Computed values

Formula  Case  Method  Remark  q_IAO(C) in the ground state [e]
SiO2 on (1-100) 4H-SiC  added C atom (bonded to 1 O at 1.21 Å and 2 Si at 1.87 to 1.97 Å; 5.7 Å into the amorphous SiO2 from the interface) at interstitial C (charge 0; 5.7 Å into the amorphous SiO2 from the interface) in a stack  hybrid DFT (HSE06)  one small model of the interface  -0.19